Computed values

Task: estimate the MS2 result for alpha-AlH6Li3 (+3% uniaxial strain along [0001]).
Answer: hole mass (harmonic mean over directions) 1.054 m_e

Task: estimate the GFN1-xTB (tight binding) result for ordered W0.25Mo0.75S2 (space group Imm2, no. 44) (remark: doubtful).
Answer: hole mass (harmonic mean over directions) 1.199 m_e

Q: What does TPSS give for ordered Ga0.4Al0.6N (space group I-4m2, no. 119) (at 6 GPa) (remark: doubtful)?
A: The hole mass (harmonic mean over directions) is 0.638 m_e.

Task: estimate the PBEsol result for an isolated sheet of ordered InTe0.5Se0.5.
Answer: hole mass (harmonic mean over directions) 0.848 m_e

Experimentally, GaN (wurtzite, P63mc) has a hole mass of 0.8 m_e.
Q: What does rev-vdW-DF2 give for GaN (space group P-6m2, no. 187) (remark: doubtful)?
A: The hole mass (harmonic mean over directions) is 1.808 m_e.

Q: What does rev-vdW-DF2 give for an isolated sheet of GeSe (on the lattice of GeS)?
A: The hole mass (harmonic mean over directions) is 0.137 m_e.

Q: What does mBJ give for La2YAlO6 (space group C2/m)?
A: The hole mass (harmonic mean over directions) is 1.443 m_e.

Task: estimate the GLLB-SC result for MgCd2HgSe4 (space group Cm).
Answer: hole mass (harmonic mean over directions) 0.290 m_e

Q: What does PBEsol give for MgCdZn2O4 (space group Amm2) (+1.6% uniaxial strain along [010])?
A: The hole mass (harmonic mean over directions) is 0.469 m_e, the energy relative to the unstrained cell is 0.877 meV/atom and the uniaxial stress, positive in tension is 1.522 GPa.

Q: What does r2SCAN give for ordered Sc0.625In0.375N (space group Pmm2, no. 25) (+2.4% uniaxial strain along [010]) (remark: doubtful)?
A: The hole mass (harmonic mean over directions) is 0.604 m_e.

Task: estimate the PBE result for La3LuO6 (space group Cm, no. 8) (remark: doubtful).
Answer: hole mass (harmonic mean over directions) 3.284 m_e

Q: What does GFN1-xTB (tight binding) give for Ag4FCl3 (space group P4/mmm) (+1% biaxial strain in the (110) plane, other dimensions held)?
A: The hole mass (harmonic mean over directions) is 0.999 m_e, the energy relative to the unstrained cell is 1.791 meV/atom and the mean in-plane stress, positive in tension is 1.371 GPa.

Q: What does PBE+D3(BJ) give for AsSb3Se3 (space group R3m, no. 160) (+2.4% uniaxial strain along [1-100], other dimensions held) (remark: doubtful)?
A: The hole mass (harmonic mean over directions) is 0.820 m_e.

Q: What does PBE give for cubic SrTiO3 (space group Pm-3m) (at 7.5 GPa) (remark: doubtful)?
A: The hole mass (harmonic mean over directions) is 1.134 m_e.

Task: estimate the mBJ result for In6NP5 (space group C222).
Answer: hole mass (harmonic mean over directions) 0.214 m_e

Q: What does PBEsol give for La4LuO12Sc3 (space group P-1, no. 2)?
A: The hole mass (harmonic mean over directions) is 1.097 m_e.

Q: What does PBE give for ordered Zr1.5Hf1.5N4 (space group Imm2, no. 44) (remark: doubtful)?
A: The hole mass (harmonic mean over directions) is 0.650 m_e.

Q: What does r2SCAN+D3(BJ) give for KAg2PS4 (space group I-42m) (at 4 GPa)?
A: The hole mass (harmonic mean over directions) is 0.421 m_e.

Q: What does PBE give for Li2O7P2Pd (space group Imma, no. 74) (remark: doubtful)?
A: The hole mass (harmonic mean over directions) is 1.363 m_e.

Task: estimate the r2SCAN result for ordered In0.25Sc0.25Al0.5N (space group P3m1, no. 156).
Answer: hole mass (harmonic mean over directions) 0.854 m_e

Q: What does PBE give for GeMg2O6Ti (space group R3, no. 146) (on the lattice of Mg2SnGeO6) (remark: doubtful)?
A: The hole mass (harmonic mean over directions) is 2.179 m_e.

Q: What does PBE+D3(BJ) give for tetragonal BiIO (space group P4/nmm, no. 129)?
A: The hole mass (harmonic mean over directions) is 0.624 m_e.

Task: estimate the LDA result for ordered Hf0.5Zr0.5I4 (space group P2, no. 3).
Answer: hole mass (harmonic mean over directions) 0.500 m_e

Q: What does PBE+rVV10L give for ordered In0.25Ga0.75Te (space group P3m1, no. 156) (remark: doubtful: the gap is so narrow that the bands may be inverted)?
A: The hole mass (harmonic mean over directions) is 0.104 m_e.

Task: estimate the PW91 result for cubic BaTiO3 (space group Pm-3m) (remark: doubtful).
Answer: hole mass (harmonic mean over directions) 1.165 m_e

Q: What does LDA give for TiGeSi2N4O2 (space group P1) (+2% uniaxial strain along [010], other dimensions held)?
A: The hole mass (harmonic mean over directions) is 2.162 m_e.

Q: What does PBE give for GeN4Sn2 (space group Pm, no. 6) (remark: doubtful: the gap is so narrow that the bands may be inverted)?
A: The hole mass (harmonic mean over directions) is 1.522 m_e.

Task: estimate the LDA result for ordered Cd0.4Zn0.6Se0.2Te0.8 (space group Imm2, no. 44).
Answer: hole mass (harmonic mean over directions) 0.163 m_e

Q: What does AM05 give for Al2N5Sc2Y (space group Imm2, no. 44)?
A: The hole mass (harmonic mean over directions) is 0.377 m_e.

Q: What does LDA give for AsK2O6Ta (space group Fm-3m, no. 225) (remark: doubtful)?
A: The hole mass (harmonic mean over directions) is 1.330 m_e.

Task: estimate the r2SCAN+D3(BJ) result for CeOS (space group F-43m, no. 216).
Answer: hole mass (harmonic mean over directions) 1.217 m_e

Q: What does PBEsol give for Na2TiO3 (space group C2/c) (remark: doubtful)?
A: The hole mass (harmonic mean over directions) is 1.437 m_e.